First-principles data

Pt₂RhAl (space group P4/mmm) / HISS / frequency of the lowest Γ-point optical mode (negative values denote imaginary frequencies) 102.3 cm^-1
TiNbGe (space group Pmm2) / WC / DOS within ~0.2 eV of E_F 0.572 states/eV per atom
Na₂PdH₆ (space group Fm3̄m) / optB88-vdW / atomic volume 10.8 Å^3/atom
LiCuGa₂Se₃S (space group Cm) / PBEsol / formation enthalpy -0.69 eV atom⁻¹
Au₃Sn₂In (space group P6̄m2) / MS-PBEl (remark: doubtful: it relaxed to a cell whose proportions differ from the given one's by over 8%) / atomic volume 22.9 Å^3/atom
Lu₄SnC₂Bi (space group P6̄m2), on the lattice of Lu4SnC2Sb / WC / DOS within ~0.2 eV of E_F 0.343 states/eV per atom
PtB (space group Cmcm), on the lattice of NiB / HISS / DOS within ~0.2 eV of E_F 0.125 states/eV per atom
Ca₂Cu₂SbAs (space group P6̄m2) / PET-OMAD-S (machine-learned potential) / atomic volume 21.0 Å^3/atom
PtSe (space group R3m) / SevenNet-0 (machine-learned potential) / atomic volume 19.9 Å^3/atom
Ba₂La₂O₂S₃ (space group C2/m) / PBEsol / atomic volume 25.1 Å^3/atom
InAgSeTe (space group R3̄m) / PET-OMat-S (machine-learned potential) (remark: without LO-TO splitting) / highest phonon wavenumber at q = 0 (without LO–TO splitting) 167 cm^-1
CaMgTl₂BrCl₅ (space group P1), at 3 GPa / HSE06 / calculated E_g^dir 4.473 eV